Computed values

Within DFT-r2SCAN, tetragonal Ca₇Mg₅Te₄O₂₄ (P4̄) is found to have a ΔE_f of -2.50 eV per atom.
Within r2SCAN+rVV10, NaGeBO4 (R3c) is found to have a ΔE_f of -2.12 eV per atom.
trigonal CaIn₅N₂ (P3̄m1) was studied in r2SCAN+rVV10, where its ΔE_f equals -0.37 eV per atom.
rhombohedral ordered Ta₀.₅Nb₀.₅C (R3m) was studied in DFT-r2SCAN, where its ΔE_f equals -0.61 eV per atom.
Within DFT (LDA), orthorhombic calcium titanate (Pnma) is found to have a ΔE_f of -3.54 eV per atom. Experiment gives CaTiO3 (Pnma) a formation enthalpy of -1661 kJ/mol (perovskite, orthorhombic, 298 K).
1T-rhodium ditelluride was studied in r2SCAN+rVV10, where its ΔE_f equals -0.44 eV per atom.
Within DFT-r2SCAN, rhombohedral AgZnF₃ (R3̄c) is found to have a ΔE_f of -2.03 eV per atom.
LiNi2FeO4 (Cmmm) was studied in r2SCAN+U, where its ΔE_f equals -1.58 eV per atom.